r2SCAN on HSE06 geometries run on monoclinic zirconia (P2_1/c), substitutional nitrogen on the oxygen site neighboring substitutional silicon on the zirconium site, charge +2, spin 1/2, on the O site with 3 Zr at a mean 2.09 Å, about C1 symmetry, nucleus: O with 3 Zr at 2.05 to 2.15 Å, 2.69 Å from the atom with the most spin (remark: the sign means little, as η is near 1) finished: ¹⁷O quadrupole coupling constant = 0.76 MHz